Calculations on zinc-blende AlP (F-43m) (-3% uniaxial strain along [110]) with PBEsol yield a ρ of 2.389 g/cm³, a mean nearest-neighbor separation of 2.349 Å, a d_min(Al–first shell) of 2.349 Å, a largest Al–ligand distance in the first coordination shell of 2.365 Å and an average transverse strain of 0.771 %. When unstrained AlP (cubic, F-43m) is measured, the density is 2.4 g/cm³ (300 K).

Calculations on BeZn4S5 (I-4m2) with PBE yield a ρ of 3.785 g/cm³, a mean nearest-neighbor separation of 2.292 Å, a unit-cell parameter a of 3.752 Å, a cell length c of 26.85 Å and an average distance from the S site to its 4 nearest neighbors of 2.309 Å.